First-principles data

At the PBEsol on HSE06 geometries level, Ti on B's site in BN (F-43m) (charge 0, spin 1/2, about D2d symmetry, nucleus: B with 4 N at 1.56 Å, 3.62 Å from the atom with the most spin, mean of 2 alike) shows an isotropic ¹¹B hyperfine coupling a of 0.00 MHz, an axial ¹¹B hyperfine coupling b (A∥ = a + 2b) of 0.49 MHz, a quadrupole coupling eQVzz/h of ¹¹B of -0.05 MHz and a net spin on the atom (in its Voronoi cell) of 0.000 electrons.